Task: estimate the RPBE ΔSCF on r2SCAN+rVV10 geometries result for a surface Co atom (bonded to 2 H and 7 Si; 0.3 Å below the adsorbate-free surface's top heavy atom) beside reacted H2 (split into 2 × H (on Co and Si)) on bare CoSi2(111), ending in a Si-Co-Si trilayer (coverage 0.91 per nm²) (remark: its lab check passed, but had no case like this; other products may be lower).
Answer: Co 2p3/2 chemical shift referenced to the substrate's own Co 2p3/2 line 0.08 eV

Task: estimate the PBEsol ΔSCF on r2SCAN+rVV10 geometries result for a surface Co atom (bonded to 9 Co, and to O and C of the adsorbate; 0.1 Å above the adsorbate-free surface's top heavy atom; one of 2 alike) beside the adsorbed product of the step Ru(dmbd)(CO)3 → Ru(dmbd)(CO)2* + CO* (dmbd = 2,3-dimethylbutadiene) on clean Co(0001) surface (at a coverage of 1.19/nm²) (remark: its lab check passed, but had no case like this; the product may have lower forms; about the mean of a spin-split line).
Answer: Co 2p3/2 chemical shift referenced to the substrate's own Co 2p3/2 line -0.10 eV

Task: estimate the RPBE ΔSCF on r2SCAN+rVV10 geometries result for a Co atom (bonded to 7 C, and to 4 Mo of the surface) of intact adsorbed CoCp2 on bare Mo(110) (coverage 0.89 per nm²) (remark: not checked against measurements; partly dissociated, with a bond stretched by over 18%; less sure for a transition metal in a compound).
Answer: core-level Co 2p3/2 binding-energy shift (relative to Co bonded to 7 C in gaseous CoCp(CO)2, after adding the adsorbate-free surface's work function) -3.33 eV

Q: What does RPBE ΔSCF on r2SCAN+rVV10 geometries give for a Co atom (bonded to 7 C, and to Si and Ti of the surface) of intact adsorbed CoCp(CO)2 on clean C54-TiSi$_2$(001) (at a coverage of 0.64/nm²) (remark: not checked against measurements; the thin slab distorts; the surface is metastable, as it has a lower form; at best metastable, as a reacted form is lower; a bond of the surface opens; less sure for a transition metal in a compound)?
A: The core-level Co 2p3/2 binding-energy shift (relative to Co bonded to 7 C in gaseous CoCp(CO)2, after adding the adsorbate-free surface's work function) is -3.28 eV.